Calculated properties

formula	case	functional	remark	A_iso(²⁹Si) [MHz]	²⁹Si anisotropic HFCC A_aniso (A∥ = A_iso + 2A_aniso) [MHz]
c-Si	Fe–Au defect pair (Fe_i–Au_Si), charge +1, spin 1, about Cs symmetry, nucleus: Si with 4 Si at 2.34 to 2.36 Å, 5.93 Å from the atom with the most spin	HSE06	may be spin-contaminated; the isotropic part lacks core polarization	7.27	2.10
3C-SiC	W-on-Si substitution (W_Si), 3C polytype, charge +1, spin 1/2, about D2d symmetry, nucleus: Si with 4 C at 1.88 to 1.89 Å, 4.36 Å from the atom with the most spin, mean of 4 alike	PBEsol on HSE06 geometries	not a gapped ground state in this method; the isotropic part lacks core polarization	-1.46	-0.13